Simulation summary

Compound; Space group; System; Method; Remark; Result
Sr-Mg-Cd-La compound Sr3MgCd3La; I4/mmm; -; vdW-DF-cx; -; density of states within about 0.4 eV of the Fermi energy 0.801 states/eV per atom
Ca-Zn-In compound Ca4Zn3In; I4/mmm; -; HISS; doubtful; density of states within about 0.4 eV of the Fermi energy 0.501 states/eV per atom
ScHf2TaC4 (scandium hafnium tantalum carbide); P2/m; -; AM05; -; density of states within about 0.4 eV of the Fermi energy 0.161 states/eV per atom
Pd-Au-Al compound Pd3Au2Al; C2/m; -; MS-B86bl; -; density of states within about 0.4 eV of the Fermi energy 0.303 states/eV per atom
Ta-W-Ru compound Ta5WRu6; Immm; -; GGA-PBEsol; -; density of states within about 0.4 eV of the Fermi energy 0.540 states/eV per atom
Pd-Cu-Al compound PdCuAl2; Fm-3m; Au substituting for Pd, 1-in-8 replacement; GGA-PBEsol; -; density of states within about 0.4 eV of the Fermi energy 0.207 states/eV per atom
Pd3Al; I4/mcm; Pb substituting for Al, 1 in 8; HSE06 hybrid DFT; -; density of states within about 0.4 eV of the Fermi energy 0.323 states/eV per atom
Co-Cu compound Co7Cu; Fm-3m; neutral Cu vacancy, 32-atom supercell; r2SCAN+rVV10; -; "density of states within about 0.4 eV of the Fermi energy 0.874 states/eV per atom; spin polarisation in the vicinity of the Fermi level -71.57 %; highest spin moment of any atom 1.970 μB"
TiSn2S2Se4; Cm; Bi substituting for Se (site 1 of 4), 1 in 12; rVV10; -; density of states within about 0.4 eV of the Fermi energy 0.283 states/eV per atom
WPt9Cu2; P4/mmm; -; r2SCAN+SOC; -; density of states within about 0.4 eV of the Fermi energy 0.846 states/eV per atom
AsP2Sb3Sc6; C2/m; -; HSEsol+SOC; -; "density of states within about 0.4 eV of the Fermi energy 0.151 states/eV per atom; enthalpy of mixing ΔH_mix from the R-3m end members Sc2AsSb and Sc2PSb 1.711 meV/atom"
NiAgCu5; I4mm; -; GGA-PBEsol; -; density of states within about 0.4 eV of the Fermi energy 0.555 states/eV per atom
UReB3 (uranium rhenium boride); P6_3/mmc; -; HSE06 hybrid DFT; -; density of states within about 0.4 eV of the Fermi energy 0.351 states/eV per atom
AsIn3NSb; Imm2; Cd substituting for In (site 1 of 3), 1-in-15 replacement; GGA-PBEsol; doubtful: it relaxed to a cell whose proportions differ from the given one's by over 8%; density of states within about 0.4 eV of the Fermi energy 0.170 states/eV per atom
Mn3Fe6PdNi2; P4mm; Ge substituting for Ni (next to 8 Fe and 4 Mn), 1 in 8; r2SCAN+rVV10; -; "density of states within about 0.4 eV of the Fermi energy 0.601 states/eV per atom; spin polarisation in the vicinity of the Fermi level -48.82 %; highest spin moment of any atom 3.606 μB"
Pt-Pd compound Pt2Pd; I4/mmm; Ni substituting for Pt, 1-in-18 replacement; SCAN+rVV10; doubtful: the run may have ended in a false, metastable or unconverged electronic or spin state; "density of states within about 0.4 eV of the Fermi energy 1.503 states/eV per atom; net magnetic moment of the simulation cell (spin only) 0.036 μB; highest spin moment of any atom 0.002 μB"
Pd2Se3; R-3c; -; DFT-LDA; -; density of states within about 0.4 eV of the Fermi energy 0.520 states/eV per atom
WMo2VSe8 (tungsten molybdenum vanadium selenide); Pmm2; neutral Se vacancy (next to 1 Mo and 2 V), 24-atom supercell; r2SCAN+rVV10; -; "density of states within about 0.4 eV of the Fermi energy 0.248 states/eV per atom; spin polarisation in the vicinity of the Fermi level 23.25 %; net magnetic moment of the simulation cell (spin only) 2.05 μB; highest spin moment of any atom 1.355 μB"
Ti4AlC3; P63/mmc; Hf substituting for Ti (3-fold site), 12.5% Hf; r2SCAN meta-GGA; -; density of states within about 0.4 eV of the Fermi energy 0.257 states/eV per atom
Ba3LaSn2O9 (barium lanthanum tin oxide); P-3m1; -; WC; -; density of states within about 0.4 eV of the Fermi energy 0.672 states/eV per atom
MoGe (molybdenum germanide); P2_13; -; LAK; -; density of states within about 0.4 eV of the Fermi energy 0.642 states/eV per atom
Sr-Rh-Ag compound Sr6Rh2Ag; P-31m; -; GGA-PBEsol; -; density of states within about 0.4 eV of the Fermi energy 0.571 states/eV per atom
Ni-Ag-Al compound NiAgAl3; P3m1; -; optB88-vdW; -; density of states within about 0.4 eV of the Fermi energy 0.225 states/eV per atom
Y-Zr-Cu compound YZr2Cu9; R-3m; neutral Cu vacancy (site 2 of 3), 36-atom supercell; GGA-PBEsol; -; density of states within about 0.4 eV of the Fermi energy 0.751 states/eV per atom
Al2In2N3P; Pm; neutral In antisite on the P site, 32-atom supercell; r2SCAN meta-GGA; -; density of states within about 0.4 eV of the Fermi energy 0.058 states/eV per atom
MoP (molybdenum phosphide); P3m1; Hf substituting for Mo, 1-in-18 replacement; rev-vdW-DF2; -; density of states within about 0.4 eV of the Fermi energy 0.428 states/eV per atom
Ni-In-Sn compound Ni2InSn; Pmm2; -; AM05; -; density of states within about 0.4 eV of the Fermi energy 0.515 states/eV per atom
WB4 (tungsten boride); P6_3/mmc; neutral W vacancy, 40-atom supercell; r2SCAN meta-GGA; -; density of states within about 0.4 eV of the Fermi energy 0.204 states/eV per atom
AlCTa2 MAX phase; -; Ir substituting for Ta, 1-in-16 replacement; HSEsol; -; density of states within about 0.4 eV of the Fermi energy 0.269 states/eV per atom
FeCo3Si4 (iron cobalt silicide); R3; -; DFT-LDA; -; "density of states within about 0.4 eV of the Fermi energy 0.691 states/eV per atom; highest spin moment of any atom 0.009 μB; spin polarisation in the vicinity of the Fermi level -21.00 %"
Hg-Sn-Bi compound HgSnBi2; Fm-3m; -; optPBE-vdW; -; density of states within about 0.4 eV of the Fermi energy 0.637 states/eV per atom
La-Pt-Zn compound La2Pt3Zn2; P2_1/m; -; optB88-vdW; -; density of states within about 0.4 eV of the Fermi energy 0.514 states/eV per atom